| crystal | symmetry | case | theory | remark | ¹⁷⁷Hf isotropic hyperfine parameter a_iso [MHz] | axial part (A∥ − A_iso)/2 of the ¹⁷⁷Hf hyperfine tensor [MHz] |
|---|---|---|---|---|---|---|
| monoclinic HfO2 | P21/c | C on O's site next to La on Hf's site, charge 0, spin 1/2, on the O site with 4 Hf at a mean 2.20 Å, about C1 symmetry, nucleus: Hf with 6 O at 2.00 to 2.35 Å and 1 C at 2.13 Å, 2.13 Å from the atom with the most spin | DFT-HSE06 | the isotropic part lacks core polarization | -15.3 | 1.04 |
| hafnon (hafnium orthosilicate) | - | pair made of Y replacing Hf and P replacing Si (Y(Hf)–P(Si)), charge -1, spin 1/2, about C1 symmetry, nucleus: Hf with 8 O at 2.08 to 2.28 Å, 3.45 Å from the atom with the most spin | DD-PBE0 on HSE06 geometries | this charge is never the stable one; the isotropic part lacks core polarization | -7.05 | 0.27 |
| HfZrO4 | Pc | Fe on Hf's site, polar orthorhombic phase, Hf and Zr in alternate (001) planes, charge +1, spin 5/2, about C1 symmetry, nucleus: Hf with 7 O at 2.02 to 2.29 Å, 4.07 Å from the atom with the most spin | DFT-HSE06 | hardly checked against measurements for such a metal; a lower, rearranged state exists; the isotropic part lacks core polarization | -2.75 | 0.06 |